Simulation summary

r2SCAN on HSE06 geometries predicts that an Al-on-Ga substitution neighboring a Li-on-Ga substitution in β-gallium oxide (No. 12) (charge +1, spin 3/2, on the Ga site with 4 O at a mean 1.84 Å and the Ga site with 6 O at a mean 2.00 Å, about C1 symmetry, nucleus: Ga with 4 O at 1.82 to 1.89 Å, 3.64 Å from the atom with the most spin) (remark: the ground state is unsure; the isotropic part lacks core polarization; in a test radical the isotropic part was over 25% off the all-electron value) has an isotropic hf interaction constant a of ⁶⁹Ga of -26.9 MHz and an axial hyperfine coupling constant b of ⁶⁹Ga (with A∥ = a + 2b) of 0.45 MHz.
DD-PBE0 on HSE06 geometries gives a F-on-O substitution neighboring a Ga-on-Hf substitution in ordered Hf₀.₅Zr₀.₅O₂ (No. 7) (polar orthorhombic phase, Hf and Zr in alternate (001) planes, charge +1, spin 1/2, on the O site with 2 Hf and 1 Zr at a mean 2.11 Å, about C1 symmetry, nucleus: Ga with 5 O at 1.89 to 2.05 Å, part of the defect, 2.02 Å from the atom with the most spin) (remark: a lower, rearranged state exists; the isotropic part lacks core polarization) an isotropic hf interaction constant a of ⁶⁹Ga of -73.7 MHz and an axial hyperfine coupling constant b of ⁶⁹Ga (with A∥ = a + 2b) of -0.99 MHz.
HSE06 gives a Sn-on-Ga substitution neighboring the As vacancy in GaAs (gallium arsenide) (charge +1, spin 1/2, about Cs symmetry, nucleus: Ga with 4 As at 2.45 to 2.46 Å, 4.13 Å from the atom with the most spin, mean of 2 alike) (remark: this charge is never the stable one; the isotropic part lacks core polarization) an isotropic hf interaction constant a of ⁶⁹Ga of 116 MHz and an axial hyperfine coupling constant b of ⁶⁹Ga (with A∥ = a + 2b) of 5.83 MHz.
r2SCAN on HSE06 geometries predicts that a Li-on-Ga substitution neighboring a P-on-N substitution in GaN (gallium nitride) (charge +1, spin 1/2, about C1 symmetry, nucleus: Ga with 4 N at 1.93 to 1.99 Å, 3.01 Å from the atom with the most spin) (remark: this charge is never the stable one; rough, as it's sensitive to the k-mesh; the isotropic part lacks core polarization; in a test radical the isotropic part was over 25% off the all-electron value) has an isotropic hf interaction constant a of ⁶⁹Ga of 23.7 MHz and an axial hyperfine coupling constant b of ⁶⁹Ga (with A∥ = a + 2b) of 2.02 MHz.